Calculated properties

Calculations on ZnInAsSe [No. 160] (under biaxial strain of +1% in the (0001) plane, other dimensions fixed) with DFT-PBEsol yield a strain energy Es of 1.615 meV atom⁻¹ and an avg. in-plane stress (+ = tension) of 1.330 GPa.

With rVV10, we obtain for ScSeF [C2/m] (+1.5% biaxial strain in the (001) plane) a strain energy Es of 2.893 meV atom⁻¹ and an avg. in-plane stress (+ = tension) of 1.680 GPa.

With rVV10, we obtain for magnesium metagermanate (MgGeO3) [No. 11] ((001)-plane biaxial strain: +3.6%) a strain energy Es of 22.46 meV atom⁻¹ and an avg. in-plane stress (+ = tension) of 7.890 GPa.

With PET-OMAD-S (machine-learned potential), we obtain for BN [F-43m] (+1.2% uniaxial strain along [001]) a strain energy Es of 1.675 meV atom⁻¹ and a uniaxial normal stress (compression negative) of 7.649 GPa.

Calculations on paramontroseite vanadium(IV) oxide ((010)-plane biaxial strain: -1.2%) with SevenNet-0 (machine-learned potential) (remark: doubtful: it relaxed to a cell whose proportions differ from the given one's by over 8%) yield a strain energy Es of 1.578 meV atom⁻¹ and an avg. in-plane stress (+ = tension) of -1.910 GPa.

With rVV10, we obtain for PbBrI [No. 166] ((0001)-plane biaxial strain: -2%) a strain energy Es of 2.647 meV atom⁻¹ and an avg. in-plane stress (+ = tension) of -0.556 GPa.

Calculations on gallium(I) chloride (GaCl) [No. 12] (shear strain of +1.2% between the [100] and [010] directions) with rVV10 (remark: doubtful: it relaxed to a cell whose proportions differ from the given one's by over 8%) yield a strain energy Es of 0.133 meV atom⁻¹ and a stress in shear of 0.130 GPa.

With DFT-r2SCAN, we obtain for Cd2HgS2Te [Imm2] (+3% biaxial strain in the (010) plane) a strain energy Es of 12.90 meV atom⁻¹ and an avg. in-plane stress (+ = tension) of 2.408 GPa.

With r2SCAN-L, we obtain for GeSi3 [P-4m2] (+0.8% uniaxial strain along [100]) a strain energy Es of 0.753 meV atom⁻¹ and a uniaxial normal stress (compression negative) of 1.302 GPa.

Calculations on ScInGa2N4 [No. 10] (+1% uniaxial strain parallel to [001]) with DFT-r2SCAN yield a strain energy Es of 0.956 meV atom⁻¹ and a uniaxial normal stress (compression negative) of 2.958 GPa.

With DFT-r2SCAN, we obtain for BiGaF6 [No. 148] ((11-20)-plane biaxial strain: -1%) a strain energy Es of 0.606 meV atom⁻¹ and an avg. in-plane stress (+ = tension) of -0.656 GPa.

Calculations on In7P2As2Sb3 [No. 160] (+2.4% uniaxial strain parallel to [0001]) with DFT-PBEsol yield a strain energy Es of 4.282 meV atom⁻¹ and a uniaxial normal stress (compression negative) of 1.918 GPa.

Calculations on SnGe2N4 [No. 74] ((010)-plane biaxial strain: +1%) with DFT-PBEsol yield a strain energy Es of 3.264 meV atom⁻¹ and an avg. in-plane stress (+ = tension) of 4.670 GPa.

Calculations on BiTeF [No. 186] ((0001)-plane biaxial strain: +2%) with PET-MAD-S 1.6 (machine-learned potential) yield a strain energy Es of 5.843 meV atom⁻¹ and an avg. in-plane stress (+ = tension) of 1.619 GPa.

Calculations on SrLaAuSTe2 [No. 63] ((001)-plane biaxial strain: -0.8%) with r2SCAN+rVV10 yield a strain energy Es of 1.126 meV atom⁻¹ and an avg. in-plane stress (+ = tension) of -0.795 GPa.

Calculations on TiCrNiAl [F-43m] (-2.4% uniaxial strain along [001]) with MACE-MPA-0 (machine-learned potential) yield a strain energy Es of 4.178 meV atom⁻¹ and a uniaxial normal stress (compression negative) of -4.381 GPa.

With SevenNet-0 (machine-learned potential), we obtain for MnGaSi [No. 139] ((001)-plane biaxial strain: -1%) (remark: doubtful: it relaxed to a cell whose proportions differ from the given one's by over 8%) a strain energy Es of 1.406 meV atom⁻¹ and an avg. in-plane stress (+ = tension) of -1.690 GPa.

Calculations on hexagonal Ga2S3 [P61] (-1% biaxial strain in the (0001) plane) with DFT-r2SCAN yield a strain energy Es of 1.074 meV atom⁻¹ and an avg. in-plane stress (+ = tension) of -0.809 GPa.

Calculations on Pd4AuSn [No. 12] (-1.5% uniaxial strain parallel to [001]) with SevenNet-0 (machine-learned potential) yield a strain energy Es of 0.629 meV atom⁻¹ and a uniaxial normal stress (compression negative) of -0.875 GPa.

With DFT-PBEsol, we obtain for indium gallium zinc oxide (InGaZnO4) [No. 160] (under biaxial strain of +2% in the (0001) plane, other dimensions fixed) a strain energy Es of 10.15 meV atom⁻¹ and an avg. in-plane stress (+ = tension) of 6.998 GPa.

Calculations on mercury(II) telluride (HgTe) [No. 216] (+3% uniaxial strain parallel to [111]) with optPBE-vdW yield a strain energy Es of 4.336 meV atom⁻¹ and a uniaxial normal stress (compression negative) of 1.279 GPa.

Calculations on K2GeCl6 [No. 87] (shear strain of +1.5% between the [100] and [001] directions) with PET-MAD-S 1.6 (machine-learned potential) yield a strain energy Es of 0.154 meV atom⁻¹ and a stress in shear of 0.170 GPa.

With PET-MAD-S 1.6 (machine-learned potential), we obtain for RbRaF6 [No. 200] (+1% uniaxial strain parallel to [001]) a strain energy Es of -2.126 meV atom⁻¹ and a uniaxial normal stress (compression negative) of -1.510 GPa.

With SCAN, we obtain for Al5As3Sb2 [No. 44] ((001)-plane biaxial strain: +2%) a strain energy Es of 6.289 meV atom⁻¹ and an avg. in-plane stress (+ = tension) of 1.973 GPa.

With AM05+U, we obtain for Cu3VS3Se [No. 160] (+1.5% uniaxial strain parallel to [11-20]) a strain energy Es of 0.700 meV atom⁻¹ and a uniaxial normal stress (compression negative) of 0.774 GPa.

Calculations on yttrium orthoniobate (YNbO4) [No. 141] (shear strain of +4.5% between the [100] and [001] directions) with DFT-PBEsol yield a strain energy Es of 2.744 meV atom⁻¹ and a stress in shear of 1.342 GPa.

Calculations on trigermanium tetranitride (Ge3N4) [No. 159] (-1.2% uniaxial strain parallel to [11-20]) with r2SCAN+D3(BJ) yield a strain energy Es of 1.432 meV atom⁻¹ and a uniaxial normal stress (compression negative) of -3.058 GPa.

Calculations on HfTiSi2S8 [No. 119] (-2.25% uniaxial strain parallel to [100]) with DFT-PBEsol yield a strain energy Es of 4.610 meV atom⁻¹ and a uniaxial normal stress (compression negative) of -3.443 GPa.

Calculations on NiO2F2 [No. 2] (+1.2% uniaxial strain parallel to [010]) with vdW-DF yield a strain energy Es of 0.133 meV atom⁻¹ and a uniaxial normal stress (compression negative) of 0.785 GPa.

Calculations on AgCuAl2Te4 [I-4] (+2% biaxial strain in the (100) plane) with r2SCAN+rVV10+SOC yield a strain energy Es of 4.300 meV atom⁻¹ and an avg. in-plane stress (+ = tension) of 1.183 GPa.

With DFT-r2SCAN, we obtain for InAl3Sb4 [No. 156] ((11-20)-plane biaxial strain: +3%) a strain energy Es of 18.39 meV atom⁻¹ and an avg. in-plane stress (+ = tension) of 3.091 GPa.

With PET-OMat-S (machine-learned potential), we obtain for ScInAlN3 [No. 156] (under biaxial strain of +2% in the (0001) plane, other dimensions fixed) a strain energy Es of 13.03 meV atom⁻¹ and an avg. in-plane stress (+ = tension) of 9.067 GPa.